Simulation summary

Calculations on PtVSe4 [Cm, monoclinic] with r2SCAN+rVV10 yield an intralayer hole effective mass of 1.5 m_e, a m*_DOS,h of 1.2 m_e, a N_v at 300 K of 3.3e+19 cm⁻³, a splitting between the top valence band and the next same-spin band of 0.29 eV and a magnitude of the VBM offset between spin channels of 0.12 eV.

With r2SCAN, we obtain for Sr2PtRuO6 [C2/m] an average Bader volume per Sr atom of 16.0 Å³, an average Bader volume per Pt atom of 17.8 Å³, an average Bader volume per Ru atom of 10.0 Å³ and an average Bader volume per O atom of 12.6 Å³.

With r2SCAN, we obtain for Ti2PdPt [P4/mmm, tetragonal] a bulk modulus B_0 of 187 GPa.

With r2SCAN, we obtain for BaFeNiAs2 [I-4m2, tetragonal] a bulk modulus B_0 of 67 GPa.

Calculations on La4Zn2Ga [R-3m] with r2SCAN yield an unscreened intraband plasma energy of 2.68 eV, a minimum unscreened plasma energy over polarizations of 2.51 eV, a lowest plasmon energy of 11.74 eV, a plasmonic quality factor −ε_1/ε_2 at 633 nm of 0.31, an absorptance averaged over the solar spectrum in the opaque limit of 38 % and a VLT (10 nm film) of 24 %.

With r2SCAN+rVV10, we obtain for La4OsRhCl2 [P2/m, monoclinic] an avg. Im ε_inter for λ from 800 to 2500 nm of 10.

With r2SCAN+rVV10, we obtain for C16H11N5O7 [P-1, triclinic] a minimum H–N interatomic distance of 1.02 Å, a minimum C–H interatomic distance of 1.08 Å, a minimum O–N interatomic distance of 1.22 Å, a minimum C–O interatomic distance of 1.24 Å and a minimum C–N interatomic distance of 1.33 Å.

With r2SCAN+U shifted to the HSE06 gap, we obtain for Li6V5O12 [P1] a refractive index in the long-wavelength limit of 2.60, an optical dielectric constant of 6.77, an index of refraction n for 589 nm light of 2.54, a Δn(λ → ∞) of 0.545, a 589 nm birefringence of 1.127 and a lowest photon energy with direct absorption coefficient α_dir ≥ 1 μm⁻¹ of 1.48 eV.

Calculations on La2FePd3As4 [P-4m2, tetragonal] with r2SCAN yield an average La Bader charge of 1.62 e, an average Fe Bader charge of 0.40 e, an average Pd Bader charge of -0.49 e and an average As Bader charge of -0.54 e.

Calculations on Li2MnSnCl8 [P2/m, monoclinic] with r2SCAN+U+rVV10 shifted to the HSE06 gap yield a n (λ = 589 nm, E at 41° to a) of 1.86, a RI at 589 nm (along b) of 1.88 and a n (λ = 589 nm, E at 45° to c) of 1.90.

With r2SCAN+rVV10, we obtain for La5Sb4Te [Immm, orthorhombic] a shear modulus G of 33.3 GPa, a Young modulus of 83.9 GPa, a ν of 0.26, a crystal density of 6.28 g/cm3, a bulk modulus of 58.2 GPa and a universal anisotropic index of 1.7.

With r2SCAN, we obtain for Ti3Zn [I4/mmm] a 3d orbital population per Ti atom (occupied states) of 3.1, a Ti 3d-band center vs. E_F (occupied states) of -1.05 eV, a 3d orbital population per Zn atom (occupied states) of 9.9 and a Zn 3d-band center vs. E_F (occupied states) of -6.92 eV.

Calculations on Na3Nd2SbSe6 [C2/m, monoclinic] with r2SCAN+rVV10 yield an average volume per atom of 26.4 Å3/atom.

Calculations on PdTeSe [P2_1/m, monoclinic] with r2SCAN yield a 4p orbital population per Se atom (occupied states) of 4.4 and a Se 4p-band center vs. E_F (occupied states) of -3.32 eV.

Calculations on RhCuZn4 [Cmcm] with r2SCAN yield a 4d orbital population per Rh atom (occupied states) of 8.9, a Rh 4d-band center vs. E_F (occupied states) of -2.43 eV, a 3d orbital population per Cu atom (occupied states) of 9.8, a Cu 3d-band center vs. E_F (occupied states) of -3.38 eV, a 3d orbital population per Zn atom (occupied states) of 10 and a Zn 3d-band center vs. E_F (occupied states) of -7.73 eV.

With r2SCAN, we obtain for Y8RhPd2 [C2/m] an electronic density of states at the Fermi level N(E_F) of 0.88 per eV per atom.

With r2SCAN+rVV10, we obtain for IrTe6Cl3 [R-3c] an effective mass of electrons of 0.66 m_e.

Calculations on CsCdGaF6 [Imma, orthorhombic] with r2SCAN + SOC yield a spin-orbit-induced spin splitting in the valence band of 0.00 meV, a linear spin-splitting coefficient for holes of 0.00 eV Å, a spin splitting of the conduction band of 0.00 meV and a linear spin-splitting coefficient of the conduction band of 0.00 eV Å.

With r2SCAN+rVV10, we obtain for C3H6N2O4 [P21/c] a minimum H–N interatomic distance of 1.03 Å, a minimum C–H interatomic distance of 1.09 Å, a minimum C–O interatomic distance of 1.21 Å and a minimum O–N interatomic distance of 1.22 Å.

Calculations on Ca3Ag8Sn [R3m, rhombohedral] with r2SCAN yield an unscreened intraband plasma energy of 3.18 eV, a minimum unscreened plasma energy over polarizations of 3.06 eV, a lowest plasmon energy of 9.25 eV, a plasmonic quality factor −ε_1/ε_2 at 633 nm of 0.85, an absorptance averaged over the solar spectrum in the opaque limit of 30 % and a VLT (10 nm film) of 33 %.

With r2SCAN, we obtain for Ti2PdGe2 [C2/m] a 3d orbital population per Ti atom (occupied states) of 2.9, a Ti 3d-band center vs. E_F (occupied states) of -1.70 eV, a 4d orbital population per Pd atom (occupied states) of 9.2, a Pd 4d-band center vs. E_F (occupied states) of -4.15 eV, a 4s orbital population per Ge atom (occupied states) of 1.4 and a Ge 4s-band center vs. E_F (occupied states) of -9.52 eV.

With r2SCAN, we obtain for Co2ZnIn [Pmmm, orthorhombic] a bulk resistivity times mean free path along the axis where the product is largest of 12.1 ×10⁻¹⁶ Ω m² and a transport spin polarisation of 73 %.

With r2SCAN+rVV10, we obtain for Ag3As11 [Cm, monoclinic] an average Ag Bader charge of 0.15 e and an average As Bader charge of -0.04 e.

With r2SCAN+rVV10 shifted to the HSE06 gap, we obtain for Cs3TeSe [P-6, hexagonal] a refractive index for 589 nm light polarised normal to the c axis of 2.07 and a refractive index along the c axis at 589 nm of 2.18.

With r2SCAN+rVV10, we obtain for NiBi3Te [P21/m] an unscreened intraband plasma energy of 3.35 eV, a minimum unscreened plasma energy over polarizations of 1.93 eV, a lowest plasmon energy of 15.93 eV, an absorptance averaged over the solar spectrum in the opaque limit of 43 %, a VLT (10 nm film) of 17 % and a width of the photon-energy range with hyperbolic dispersion of 0.00 eV.

Calculations on Ce3As2N2 [C2/m] with r2SCAN shifted to the HSE06 gap yield a refractive index (589 nm, nearly ⊥ ab plane) of 3.41, a RI at 589 nm (along b) of 3.81 and a n (λ = 589 nm, E at 9° to a) of 3.66.

With r2SCAN, we obtain for K2B6H6 [Fm-3m] a ΔE_hull of 33 meV atom⁻¹, a cohesive energy of the solid of 4.13 eV/atom and a crystal density of 1.46 g/cm3.

With r2SCAN, we obtain for Ba3Ca3Cr2N8 [P2_12_12_1, orthorhombic] an enthalpy of formation of -1.12 eV/atom.

With r2SCAN, we obtain for CoNi6Sn [P-6m2, hexagonal] a magnetic moment on the cobalt atom of 2.17 μ_B.

Calculations on C34H24F6MnN4O8 [P-1, triclinic] with r2SCAN+rVV10 yield a 2p orbital population per N atom (occupied states) of 3.2, a normalized first moment of the occupied N 2p projected density of states about the VBM of -5.22 eV, a 1s orbital population per H atom (occupied states) of 0.6, a normalized first moment of the occupied H 1s projected density of states about the VBM of -7.50 eV, a 3d orbital population per Mn atom (occupied states) of 5.2 and a normalized first moment of the occupied Mn 3d projected density of states about the VBM of -1.90 eV.

With r2SCAN+rVV10, we obtain for Ba2SiTe4 [P21/m] a m_h* (∥ b) of 0.19 m_e, an effective hole mass along a direction tilted 5° from the normal to the b–c plane of 2.1 m_e and a hole effective mass m_h* at 5° from [001] of 4.7 m_e.

Calculations on Ti2V2Zn [I4/mmm, tetragonal] with r2SCAN yield an ε_1 at 633 nm of 5.0 and an absorptive part ε_2 of the complex permittivity for 633 nm light of 22.